Simulation summary

Bi6TiO8(PO4)2 (C2) by HSE06 hybrid DFT => ΔH_f -1.80 eV per atom
potassium chlorate(VII) (Pnma) by HSE06 hybrid DFT => theoretical bandgap 8.00 eV; vs expt.: band gap = 6.0 eV (approximate value)
cadmium thiogallate (CdGa2S4) by a photovoltaic cell's simulation (drift-diffusion, with HSE06's gap and AMSET on r2SCAN's bands) => monochromatic cell efficiency η at 450 nm 0.00 %
ScGaO3 (P63cm) by r2SCAN meta-GGA => ΔH_f -2.97 eV per atom
MnGa2 (P4/mmm) by r2SCAN+DMFT at 600 K with a fixed double counting => DMFT magnetic-ion character of the band-edge states (lesser of the two edge values, 0 if there is no gap or a broad band defines it) 0.00 %
MnGa (I41/amd) by DFT (PBEsol) => ρ 7.80 g cm⁻³, ΔE vs. competing phases 87 meV/atom, DOS at E_F 0.44 per eV per atom
Co7NiSi16 (Fm-3m) by r2SCAN meta-GGA => K_0 196 GPa
Pt3Te2 (R32), (11-23) surface by r2SCAN+rVV10 => surface energy per unit area 0.96 J/m2
strontium pyroniobate (Cmcm) by derived from the RPA on formation and cohesion (on r2SCAN's orbitals) => E_form(RPA) normalised by the number of O atoms -4.92 eV
YBO3 (Cmcm) by HSE06 hybrid DFT => net magnetization 0.00 μ_B/atom
NBT (R3) by r2SCAN meta-GGA => ΔH_f -2.64 eV per atom
Y4SiS3 (I4/mmm) by r2SCAN meta-GGA => ρ 4.49 g cm⁻³, ΔE vs. competing phases -9 meV/atom, E_coh 5.75 eV per atom, DOS at E_F 0.31 per eV per atom